According to hybrid DFT (HSE06), Ba₃Mg₃In₂Ga (P-62m) (remark: without LO-TO splitting) has a top zone-centre optical mode of 200 cm⁻¹. According to DFT (r2SCAN), ZrPo (P63/mmc) (remark: without LO-TO splitting) has a top zone-centre optical mode of 178 cm⁻¹. At the DFT (LDA) level, COSe (R3m) ((10-10) plane strained biaxially by +1.5%) (remark: without LO-TO splitting) shows a top zone-centre optical mode of 1985 cm⁻¹. According to DFT-PBEsol, La₂Ni₂SnSiC₂ (P4mm) (remark: without LO-TO splitting) has a top zone-centre optical mode of 789 cm⁻¹.